DFT results

Formula; Symmetry; System; Method; Result
AlS; P63/mmc; on the lattice of GaS; PET-OMat-S+D3(BJ) (machine-learned potential); lowest zone-center optical phonon frequency (negative if imaginary) 37.78 cm-1
TaRhPt; P63/mmc; -; r²SCAN; ΔH_f -0.61 eV per atom